Calculated properties

F segregated at the Σ3 (112)[1-10] symmetric tilt grain boundary in fcc Al, substituting on the most open Al site, one solute atom per 0.78 nm² by r2SCAN (remark: this method missed its lab check; the solute relaxes over 1 Å off that site) → segregation energy from its most stable form, off the lattice sites beside an empty Al site, in bulk Al (negative if bound) -0.40 eV